First-principles data

Formula	System	Method	Remark	¹⁷O quadrupole coupling constant (C_Q) [MHz]	Asymmetry ηQ of the quadrupole coupling tensor
amorphous InGaZnO4 generated with a cooling rate of 3 K/ps	O atom (bonded to 1 Ga and 2 Zn; 2.76 Å from the defect) at interstitial H (charge -1; as H on metal; nearest metals Ga at 1.6 Å, In at 2.1 Å, Zn at 2.6 Å, Zn at 3.2 Å and Zn at 3.3 Å)	r2SCAN	such values missed their lab check; a learned potential made the glass; usually not the lowest form at this charge; includes a lasting rearrangement of the glass	5.24	0.31